formula; system; functional; remark; ionization rate constant Kiz for Maxwellian electrons at Te = 2 eV [m³/s]; ionization rate constant Kiz for Maxwellian electrons at Te = 3 eV [m³/s]; ionization rate constant Kiz for Maxwellian electrons at Te = 5 eV [m³/s]; ionization rate constant Kiz for Maxwellian electrons at Te = 10 eV [m³/s]
gaseous SnClI3; name: chlorotriiodotin; binary-encounter-Bethe (BEB) theory on Hartree-Fock orbitals with an ωB97M-V threshold; not checked against measurements; 7.7e-16; 6.3e-15; 3.8e-14; 1.8e-13